Calculated properties

| crystal | space group | system | theory | remark | result |
|---|---|---|---|---|---|
| Cu | Fm-3m | adsorbed atomic I on the (111) surface, unreconstructed, with the A step (close-packed, with a square microfacet), on the vicinal (557) surface with terraces 12.4 Å wide, one I per 7.6 Å of step | RPBE on rescaled PBEsol geometries | the same calculation in r2SCAN+rVV10 missed its lab check | E$_{terrace}$ − E$_{step}$ (total energies at the most stable site of each kind, positive if the step is preferred) 0.25 eV; step energy change Δβ per unit length (I moved from terrace to step) -32 meV/Å; log10 of the step-to-terrace site occupancy ratio (most stable site of each, dilute Boltzmann estimate at 25 °C) 4.2; log10 of the step-to-terrace site occupancy ratio (most stable site of each, dilute Boltzmann estimate at 200 °C) 2.6; log10 of the step-to-terrace site occupancy ratio (most stable site of each, dilute Boltzmann estimate at 400 °C) 1.9 |
| a 2-atom Pd cluster on monolayer MoTe2 | - | lowest flat-lying form | r2SCAN+rVV10 | - | closest Pd···Pd contact within the cluster 2.62 Å; closest contact with a surface Te atom 2.50 Å; Σq_Bader over the cluster atoms -0.30 e; Hirshfeld net spin population N↑ − N↓ of the cluster 0.0 μ_B; cluster adhesion energy referenced to the unrelaxed gas-phase cluster in its supported shape (positive means bound) 4.09 eV |
| SiBr2I2 adsorbed on Si-terminated Mo5Si3(110) | - | - | r2SCAN+rVV10//rev-vdW-DF2 | the same calculation in rev-vdW-DF2 missed its lab check | chemisorption or physisorption energy (negative if bound) -2.42 eV; formation energy referenced to gas-phase HBr, SiH$_4$, HI and H$_2$ -5.35 eV |
| CH$_3$OH* → CH$_2$OH* + H* on Ru(0001) precovered with 5.9 CH$_3$/nm² | - | 1.02 nm² of surface per periodic cell | RPBE//rev-vdW-DF2 | the reactant is unbound in this method, so this means little | energy barrier for the surface reaction from the adsorbed initial state 0.91 eV |
| amorphous HfO$_2$/amorphous InGa$_3$Zn$_2$O$_8$ heterostructure | - | Hf atom (bonded to 6 O at 2.04 to 2.22 Å; 5.2 Å from the defect's centre; at the interface) at an O vacancy with added N (charge +4; spin moment 1 μB; at the interface) in a stack | r2SCAN ΔSCF on HSE06 geometries | atoms' shifts narrowly missed their lab check; one small model of the interface; the mean of any spin-split line; includes a wider rearrangement of the stack; atoms move off their sites; the frozen core made Hf's shifts 21% too large in test molecules | change in the same atom's Hf 4f binding energy on introducing the defect 0.88 eV |
| Ni$_3$Si (trinickel silicide) | Pm$\bar{3}$m | Br bound to the Si vacancy, Si vacancy creation plus Br insertion beside 12 Ni, chemical potentials set by Br$_2$ gas and pure silicon | RPBE on rescaled r2SCAN geometries | not checked against measurements | solution energy without ZPE correction 4.76 eV; heat of solution with the ZPE correction calculated in r2SCAN 4.78 eV |
| interstitial O in amorphous In-Ga-Zn oxide (In:Ga:Zn = 10:1:1) | - | mean over sites | HSE06 + transition-state theory with r2SCAN prefactors | a learned potential made the glass; not checked against measurements; it may sooner change its charge at most sites; a lower hop is often missed | log10 of the lowest-barrier hop rate per second, charge 0, O-O bond passing to another pair of O, at 100 °C -6.4; log10 of the lowest-barrier hop rate per second, charge 0, O-O bond passing to another pair of O, at 250 °C -0.8; log10 of the lowest-barrier hop rate per second, charge 0, O-O bond passing to another pair of O, at 400 °C 2.3 |
| rhombohedral dibismuth tritelluride | R$\bar{3}$m | Ni interstitial | r2SCAN+rVV10 | - | Bader charge on Ni for defect charge state q = +2 0.30 e; Bader charge on Ni for defect charge state q = +1 0.17 e; Bader charge on Ni for defect charge state q = 0 0.00 e |